Calculated properties

monoclinic Sc₅Se₂ (space group C2/c, no. 15)
functional: phonons alone in r²SCAN, at 300 K
r2SCAN electron mean free path at room temperature: 1.3 nm

rhombohedral ZrNb₃O₆ (space group R3̄, no. 148)
functional: r2SCAN
ΔEf: -2.88 eV atom⁻¹

Ruddlesden-Popper Sr₃Mo₂O₇ (space group I4/mmm, no. 139)
functional: r2SCAN
maximum local moment m_max: 0.82 μ_B
magnetisation μ0M: 0.00 T
magnitude of the spin polarisation of the Fermi-level density of states: 0.00 %
energy change from FM to the most stable non-FM ordering: -132 meV per magnetic atom

tetragonal Hf₂SiAs₃ (space group P4̄m2, no. 115)
functional: isotropic Eliashberg theory in r²SCAN
Tc (iso. Eliashberg, r2SCAN): 0.7 K

Sr3ZnIn (space group P21/m), (001) surface
functional: r2SCAN
E_surf: 0.35 J m⁻²

orthorhombic Hf₃CuO (space group Cmcm, no. 63)
functional: r2SCAN
atomic volume: 15.8 A^3/atom

CdAlSbS (space group R3m)
functional: r2SCAN
shear modulus μ: 25 GPa
Young's modulus E: 65 GPa

half-Heusler MgPdSb
functional: r2SCAN
ρ_calc: 6.69 g/cc
formation energy ΔEcp relative to the most competing phases: -50 meV per atom
D(EF): 0.41 per eV per atom

tetragonal ZnAl₂SnP₄ (space group I4̄2m, no. 121), temperature: 300, grain: 20, mass of: Al, mass: 69.7
functional: Boltzmann equation in r²SCAN, with Al's mass set to 69.7
κl,avg (300 K, BTE, r2SCAN, mass of one element modified): 47.49 W/(m K)
phonon thermal conductivity κph in the highest-κ direction at room temperature, from the Boltzmann equation with r2SCAN and a modified mass for one element: 48.79 W/(m K)
lattice thermal conductivity along the least conductive direction at room temperature (BTE, r2SCAN, one element's atomic mass modified): 44.87 W/(m K)
ratio of κph along the most conductive direction to that along the least conductive at room temperature with one element assigned a different mass (Boltzmann transport, r²SCAN meta-GGA): 1.09
isotopically pure average lattice thermal conductivity at room temperature (r2SCAN, BTE, one element's mass changed): 52.90 W/(m K)
r²SCAN BTE mode-averaged phonon linewidth normalized by frequency at room temperature with mass substitution on one element: 0.52 %

cubic Sc₃Se₃S (space group Pm3̄m, no. 221)
functional: Meep, on r²SCAN+rVV10
WGP extinction ratio at 193 nm: 19.4 dB
TM transmittance of the wire-grid polarizer at 193 nm: 27 %

orthorhombic RbZnScTe₃ (space group Cmcm, no. 63)
functional: HSE06 with independent particles
electronic dielectric constant ε∞ (HSE06, IPA): 6.84
HSE06 absorption coefficient at 248 nm: 70.93 per μm

orthorhombic SrAg₂SiSe₄ (space group I222, no. 23)
functional: HSE06
calculated minimum vertical gap between the valence and conduction bands: 1.34 eV
calculated band gap with SOC: 0.97 eV

orthorhombic CrVO4 (space group Cmcm)
functional: HSE06
MFP below which phonons contribute 50% of κ_lat at room temperature (HSE06, BTE): 74.8 nm
τ_4ph⁻¹/τ_tot⁻¹ for heat-carrying phonons at room temperature (HSE06, Boltzmann equation): 3.2 %

ErRh2Si2 (space group I4/mmm)
functional: r2SCAN
remark: 4f moments left out
net spin moment: 0.00 μ_B/atom

monoclinic CsTeSe₃ (space group P2₁/c, no. 14)
functional: AMSET without the carriers' screening of phonons (r²SCAN's bands fitted to HSE06's, with spin-orbit coupling)
p-type carrier mobility at room temperature computed with AMSET: 39 cm2/V·s
(S²σ)_max for hole doping (AMSET, T = 300 K): 3.9 μW/(cm K²)
AMSET thermopower at room temperature for 10¹⁹ cm⁻³ hole doping: 239 μV/K
peak p-type ZT at room temperature with an assumed lattice thermal conductivity: 0.10
AMSET hole mobility along the second-best axis at room temperature: 45 cm2/V·s
inverse hole lifetime due to polar phonons in the impurity-free crystal at room temperature: 103.3 per ps

cubic Rb₃Bi (space group Fm3̄m, no. 225)
functional: r²SCAN+rVV10
shear modulus μ: 7 GPa
Young's modulus E: 17 GPa

tetragonal CaMnSb₂ (space group P4/nmm, no. 129), (103) slab
functional: r2SCAN
E_surf: 0.58 J m⁻²

orthorhombic Sc₃Ni₃Zn (space group Cmcm, no. 63)
functional: r2SCAN
atomic volume: 15.9 A^3/atom

BiInO4 (space group P21/c)
functional: r2SCAN
electronic dielectric permittivity εel (r2SCAN meta-GGA): 6.10

tetragonal Ta₃In (space group P4/mmm, no. 123)
functional: optB86b-vdW
atomic volume: 18.6 A^3/atom

orthorhombic Mg₆Pt (space group Cmcm, no. 63)
functional: Eliashberg theory (on r²SCAN's linear response, with PBEsol's spin-orbit correction)
Sommerfeld constant from r2SCAN with any spin-orbit coupling correction included: 7.32 mJ/(mol K²)
r2SCAN superconducting critical temperature from the anisotropic Eliashberg equations with any spin–orbit coupling (SOC) correction applied: 0.0 K
electron-phonon interaction constant λ: 0.26
isotropic Migdal–Eliashberg critical temperature: 0.0 K
λ × mean-squared phonon energy from r2SCAN (SOC correction included, if any): 120 meV²
r2SCAN logarithmically averaged phonon energy ħω_log, with the spin-orbit coupling correction if any: 16.0 meV

tetragonal SrPrVO₄ (space group I4mm, no. 107)
functional: HSE06
ΔEf: -3.07 eV atom⁻¹

Bi2GeO5 (space group Cmc21)
functional: Boltzmann equation in r²SCAN+rVV10
wave-like tunneling fraction of the lattice thermal conductivity at room temperature from the Boltzmann transport equation with r2SCAN: 21.78 %
ratio of κL in the most conductive direction to that in the least conductive at room temperature (Boltzmann transport, r²SCAN): 1.77
r2SCAN BTE phonon thermal conductivity κph in the direction of poorest heat conduction at room temperature: 1.29 W/(m K)
mean phonon Γ/ω at room temperature (r2SCAN BTE): 4.18 %
directionally averaged lattice thermal conductivity κL at room temperature from the r2SCAN phonon BTE: 1.79 W/(m K)
average κ_lat (r2SCAN+vdW, 300 K, grain size 20 nm): 1.215 W/(m K)

rhombohedral Hf₂In₄C₅ (space group R3̄m, no. 166)
functional: r²SCAN, with independent particles
film extinction coefficient at 365 nm: 1.44
n_film(365 nm): 3.21

hexagonal YCo₄B (space group P6/mmm, no. 191), (213̄1) slab
functional: r2SCAN
E_surf: 2.25 J m⁻²

C49 HfGe₂, (021) slab
functional: r2SCAN
electron work function: 4.65 eV

orthorhombic Pt₃GaB (space group Cmcm, no. 63)
functional: r2SCAN
incompressibility: 205 GPa

monoclinic TaNb₂C₃ (space group C2/m, no. 12), (101̄) slab
functional: r2SCAN
E_surf: 1.61 J m⁻²

trigonal ZnTaO₃ (space group P3̄1m, no. 162)
functional: HSEsol
calculated bandgap energy: 2.40 eV

tetragonal BiSc₂O₂ (space group I4/mmm, no. 139), (001) slab
functional: r²SCAN+rVV10
E_surf: 1.02 J m⁻²

rhombohedral Li₂Ta₄O₁₁ (space group R3̄c, no. 167)
functional: r²SCAN with the gap of HSE06, with independent particles
film extinction coefficient at 532 nm: 0.00
n_film(532 nm): 2.14

monoclinic TbSnO₃Cl (space group C2/m, no. 12)
functional: r²SCANh
remark: without LO-TO splitting
highest optical phonon frequency at Γ: 734 cm⁻¹